Computed values

HSE06 ΔSCF on r²SCAN+rVV10 geometries predicts that a Hf atom (bonded to 4 N, and to F of the surface) of intact adsorbed Hf(NMe2)4 on HfO2 (amorphous, 6.7 surface F per nm²) (coverage 0.84 per nm²) (remark: its lab check passed, but had no case like this; one small patch, and a learned potential made the glass; the surface is metastable, as it has a lower form; less sure for a transition metal in a compound) has a Hf 4f7/2 binding energy shift relative to the substrate peak of -0.19 eV.